| Formula | Symmetry | Functional | Mean electron mass [electron masses] |
|---|---|---|---|
| monoclinic InO6Sr2Ta | C2/m, No. 12 | r2SCAN meta-GGA | 0.67 |
| orthorhombic CdK2Pb | Cmcm, No. 63 | r2SCAN meta-GGA | 0.49 |
| triclinic C18H20CuN6O8 | P-1, No. 2 | r2SCAN+rVV10 | 18.00 |
| trigonal Cl6GaLiPa | P-31c, No. 163 | r2SCAN+rVV10 | 37.00 |